| Compound | Space group | Method | Result |
|---|---|---|---|
| CdGa4Sb4Se | R3m | r2SCAN+rVV10, averaged at 300 K | mean hole effective mass m_h* 0.40 m₀ |
| Hf3Nb2As3 | P6_3/mcm | r2SCAN | crystal density 10.96 g/cm³; crystal binding energy relative to isolated atoms 5.86 eV/atom; electronic density of states at the Fermi level N(E_F) 0.571 per eV per atom |